{"compound": "Nb1 P1 Ru1", "space_group": "Pnma", "system": "(010) slab, 3.7 Å film", "method": "r²SCAN", "calculated band-gap energy [eV]": 0.00}
{"compound": "O10 Ta1 V3", "space_group": "P-4m2", "system": "substitutional N impurity at the O site (N_O) (next to 1 V), 5% N", "method": "r2SCAN+D3(BJ)", "total spin magnetic moment of the cell [Bohr magnetons]": 1, "largest on-site spin moment [Bohr magnetons]": 0.552}
{"compound": "Al1 Y4 Zn3", "space_group": "Pmmm", "system": "substitutional Hf impurity at the Y site (Hf_Y) (next to 2 Al and 6 Zn), 1 in 16", "method": "r²SCAN", "density of states N(E) averaged over approximately E_F ± 0.4 eV [states/eV per atom]": 0.668}
{"compound": "Ni3 Ru1 Si4", "space_group": "R3", "system": "neutral Si-site vacancy (V_Si) (next to 5 Ni, 2 Ru and 6 Si), 32-atom cell, from the pure elements", "method": "r²SCAN", "defect formation energy [eV]": 0.50}
{"compound": "Hg1 S6 Zn5", "space_group": "P3m1", "system": "substitutional Cl impurity at the S site (Cl_S) (site 5 of 6), 1 in 24", "method": "GGA-PBEsol", "remark": "doubtful", "total spin magnetic moment of the cell [Bohr magnetons]": 0.455, "largest on-site spin moment [Bohr magnetons]": 0.018}
{"compound": "TaSe2H", "space_group": "Cm", "method": "rVV10", "bulk modulus K [GPa]": 53}
{"compound": "Ti4Rh2Pt2CuAg3Al4", "space_group": "I-42m", "method": "PET-OMat-S (machine-learned potential)", "mean atomic volume [Å3/atom]": 15.4}
{"compound": "KLiAg2I4", "space_group": "I222", "method": "PBE0", "calculated band-gap energy [eV]": 3.34}
{"compound": "Co1 Cu5 Ni1", "space_group": "I4mm", "system": "substitutional Fe impurity at the Ni site (Fe_Ni), 1 in 5", "method": "r²SCAN", "density of states N(E) averaged over approximately E_F ± 0.4 eV [states/eV per atom]": 0.504, "DOS spin polarization near E_F [%]": -41.58, "total spin magnetic moment of the cell [Bohr magnetons]": 14.18, "largest on-site spin moment [Bohr magnetons]": 3.056}
{"compound": "Ag2 Au5 In3", "space_group": "C2/c", "method": "r2SCAN+SOC", "density of states N(E) averaged over approximately E_F ± 0.4 eV [states/eV per atom]": 0.294}
{"compound": "Ag1 Pd1 Sc1", "space_group": "I4mm", "system": "substitutional Pt impurity at the Pd site (Pt_Pd), 1 in 9", "method": "MACE-MPA-0 (machine-learned potential)", "energy of substitution [eV]": -0.43}
{"compound": "F6 Ga1 Ni1 Tl1", "space_group": "P312", "system": "neutral Tl self-interstitial (Tl_i), 27-atom cell, from the pure elements", "method": "WC", "remark": "doubtful: it includes the strain energy of another functional's geometry", "defect formation energy [eV]": 1.12}
{"compound": "Zr4NiGa", "space_group": "P4/mcc", "system": "(101) surface, 8.2 Å film", "method": "GGA-PBEsol", "work function [eV]": 3.70}
{"compound": "O2 Zn1", "space_group": "Pa-3", "system": "substitutional Fe impurity at the Zn site (Fe_Zn), 6.25% Fe", "method": "PBEsol+DMFT", "largest screened d-shell local moment in the paramagnetic phase [Bohr magnetons]": 3.847, "maximum instantaneous local moment of a d shell [Bohr magnetons]": 3.872}
{"compound": "ZrWMo2S8", "space_group": "P3m1", "system": "Bi substituting for Mo (site 2 of 2), 1 in 8", "method": "r2SCAN+rVV10", "energy of substitution [eV]": 5.54}
{"compound": "Ga2 In4 Se3 Te3", "space_group": "Cm", "method": "PET-OMat-S+D3(BJ) (machine-learned potential)", "G_H [GPa]": 15.21, "aggregate Young's modulus Y (VRH) [GPa]": 38.35, "Poisson's ratio (Voigt–Reuss–Hill average)": 0.261}
{"compound": "Al4 Pt2 Ti1", "space_group": "R-3m", "system": "(10-11) slab, 10.9 Å film", "method": "PBEsol+DMFT", "largest screened d-shell local moment in the paramagnetic phase [Bohr magnetons]": 0.581, "maximum instantaneous local moment of a d shell [Bohr magnetons]": 1.736, "ratio of the quasiparticle effective mass to the band mass": 1.212}
{"compound": "Fe1 N1 Ni2 Pd1", "space_group": "P4/mmm", "system": "substitutional C impurity at the N site (C_N), 1 in 6", "method": "HSE", "density of states N(E) averaged over approximately E_F ± 0.4 eV [states/eV per atom]": 0.162, "DOS spin polarization near E_F [%]": -34.54, "total spin magnetic moment of the cell [Bohr magnetons]": 30.14, "largest on-site spin moment [Bohr magnetons]": 3.172}
{"compound": "ZrCo2P2", "space_group": "I4/mmm", "system": "(100) surface, 3.7 Å film", "method": "GGA-PBEsol", "calculated band-gap energy [eV]": 0.00}
{"compound": "Hf3CrAl3Ge2", "space_group": "P31m", "system": "neutral Al vacancy, 27-atom cell", "method": "HSE", "density of states N(E) averaged over approximately E_F ± 0.4 eV [states/eV per atom]": 0.380, "DOS spin polarization near E_F [%]": -22.56, "total spin magnetic moment of the cell [Bohr magnetons]": 5.642, "largest on-site spin moment [Bohr magnetons]": 2.900}
{"compound": "Rb1 Sb2 Tl1 Zn2", "space_group": "P-3m1", "system": "neutral Rb-site vacancy (V_Rb), 24-atom cell", "method": "HSE", "calculated width of the largest electronic gap close to E_F [eV]": 1.023, "calculated HOMO-LUMO gap [eV]": 0.000}
{"compound": "Hf4 Sc3 Zr4", "space_group": "Immm", "system": "(110) slab, 7.7 Å film", "method": "GGA-PBEsol", "work function [eV]": 4.23}
{"compound": "ScI3", "space_group": "R-3", "system": "sheet, 2 layers", "method": "rVV10", "calculated minimum direct energy gap [eV]": 2.147}
{"compound": "Ge2 La5 Sn1", "space_group": "Fmmm", "system": "neutral Ge-site vacancy (V_Ge), 32-atom cell, from the pure elements", "method": "DFT-LDA", "remark": "doubtful: it includes the strain energy of another functional's geometry", "defect formation energy [eV]": 2.77}
{"compound": "Co1 In1 Ni1 Sb1", "space_group": "Pmma", "system": "neutral interstitial B (B_i), 32-atom cell, from the pure elements", "method": "GGA-PBEsol", "defect formation energy [eV]": 0.81}
{"compound": "Au1 K5 O2 Te1", "space_group": "P4/mmm", "system": "substitutional Mg impurity at the Au site (Mg_Au), 1 in 4", "method": "r2SCAN+rVV10", "total spin magnetic moment of the cell [Bohr magnetons]": 1, "largest on-site spin moment [Bohr magnetons]": 0.026}
{"compound": "Ba2 La1 Nb1 O6", "space_group": "C2/m", "system": "substitutional In impurity at the Nb site (In_Nb), 1 in 4", "method": "DD-RSH-CAM", "calculated width of the largest electronic gap close to E_F [eV]": 3.542, "calculated HOMO-LUMO gap [eV]": 0.000}
{"compound": "Mg2 S5 Zn3", "space_group": "Imm2", "system": "(100) slab, 7.7 Å film", "method": "GGA-PBEsol", "CBM depth below vacuum [eV]": 3.43}
{"compound": "Ge3 Si5 Ti4", "space_group": "Cm", "method": "PET-OMat-S (machine-learned potential)", "mean atomic volume [Å3/atom]": 15.1}
{"compound": "S6 Ta3 Te2 W1", "space_group": "P1", "method": "HSE06+D3(BJ)", "remark": "doubtful: the cell's symmetry or starting geometry may have kept it from a lower structure", "density of states N(E) averaged over approximately E_F ± 0.4 eV [states/eV per atom]": 0.335}
{"compound": "Ga3 In1 S2 Se2", "space_group": "P-3m1", "system": "neutral In-site vacancy (V_In), 48-atom cell", "method": "HSE06+D3(BJ)", "remark": "doubtful", "calculated width of the largest electronic gap close to E_F [eV]": 0.261}
{"compound": "AuIn8", "space_group": "I4/mmm", "system": "(100) surface, 14.7 Å film", "method": "HSE", "remark": "doubtful: it includes the strain energy of another functional's geometry", "surface formation energy [J m⁻²]": 0.42}